Calculated properties

| compound | space group | case | theory | remark | result |
|---|---|---|---|---|---|
| Ru | P6₃/mmc | F diffusing interstitially, fastest direction: [001] | RPBE + harmonic transition-state theory on rescaled r2SCAN geometries and vibrations | not checked against measurements; most of the impurity would be trapped at vacancies, so a measured diffusivity would be lower; reaching this path from the most stable site may cost more | common logarithm of the diffusion constant in m² s⁻¹ at 100 °C -12.9; common logarithm of the diffusion constant in m² s⁻¹ at 400 °C -10.1; common logarithm of the diffusion constant in m² s⁻¹ at 800 °C -8.8; apparent activation energy of the diffusion coefficient at 400 °C 0.46 eV; log₁₀ of the diffusivity prefactor in m²/s at 400 °C -6.7 |
| isolated neutral Mn–Os atom pair | - | lowest electronic state obtained, classical binary collision, repulsive part of the potential only, manganese on osmium at rest, incident energy in the lab frame | scalar-relativistic r2SCAN | not checked against measurements | nuclear stopping cross section per target atom at a projectile energy of 129 eV 175 eV Å²; nuclear stopping cross section per target atom at a projectile energy of 387 eV 352 eV Å²; nuclear stopping cross section per target atom at a projectile energy of 1289 eV 692 eV Å²; nuclear stopping cross section per target atom at a projectile energy of 3866 eV 1150 eV Å² |
| HF-mediated hydrolytic cleavage of the Si–Si bond of the silicon model cluster Si(OH)₃-SiH₃ in water | - | associative pathway, 3 additional explicit waters, etchant concentration 1 mol/L | ωB97M-V/C-PCM//B3LYP-D4 | this method missed its lab check | ΔG‡(25 °C, largest rise from reactants or any earlier minimum) 112.4 kJ mol⁻¹; log10 of the Eyring rate constant per bond (s⁻¹) at 25 °C and 1 M etchant -6.9 |
| β-Ga₂O₃ | - | interstitial F | r2SCAN with HSE06 band edges | a lower state may be missing; the guest may have taken a host atom's site; a charge may not be stable; an unsure finite-size correction; the carriers may be the host's own; the host's gap may be too narrow; the carriers probably lie mostly on the host's atoms | triple donor level (3+/2+) above E_v 0.27 eV; triple donor level (3+/2+) below E_c 3.93 eV |
| Ag_4/F-TiN(111) (full F layer on the next N sites) | - | minimum-energy surface-parallel geometry | r2SCAN+rVV10 | an idealized termination; the flat form isn't level | smallest Ag-Ag separation within the cluster 2.59 Å; d_min(F_surf) 2.65 Å; Q_Bader of the cluster 0.24 e; net spin magnetization of the cluster by Hirshfeld partitioning 0.0 Bohr magnetons; adhesion energy from a single-point free-cluster reference at the supported geometry (positive if bound) 0.71 eV |
| gaseous InH3(CO) | - | name: carbonyltrihydridoindium | PBE0-D3(BJ)//ωB97X-D3(BJ) | not checked against measurements | VIE 10.09 eV; first adiabatic ionization energy (cation fragmented but still loosely held together) 9.14 eV; EA_ad 0.78 eV; anion vertical electron detachment energy (VEDE) 1.63 eV |
| non-crystalline In–Ga–Zn oxide with [In]:[Ga]:[Zn] = 1:1:4 | - | Zn atom (neighbours O at 1.91, 1.98, 2.29 and 2.30 Å; H at 1.78 Å; nearest metal Ga at 2.87 Å; 1.78 Å from the defect) at an O vacancy holding one H (charge 0; as H on metal; the missing O was bonded to 1 Ga and 2 Zn; nearest metals Ga at 1.8 Å, Zn at 1.9 Å, Zn at 2.1 Å, Zn at 3.2 Å and Zn at 3.2 Å) | HSE06 on r2SCAN geometries | a learned potential made the glass; this form is never the stable one in HSE06 | s-projected atomic spin population (PAW sphere) 0.004 electrons; p component of the local spin magnetization in the PAW sphere 0.007 electrons; d component of the site-projected spin magnetisation (PAW sphere) 0.004 electrons |
| anatase TiO2 with 1 Be for Ti and 2 Ta for Ti in 8 formula units | - | lowest arrangement found, stress-free, space group P1 | r2SCAN+rVV10 | not checked against measurements | maximum displacement d_max of O from its ideal site 0.30 Å |